Simulation summary

InGaZnO4 quenched into the amorphous state at 270 K ps⁻¹, O atom (bonded to 2 In and 2 Zn at 1.94 to 2.59 Å), defect-free, melt-quenched sample 2 | r2SCAN (remark: such values missed their lab check; a learned potential made the glass) | ¹⁷O NMR quadrupolar coupling parameter C_Q 4.35 MHz | EFG tensor asymmetry 0.39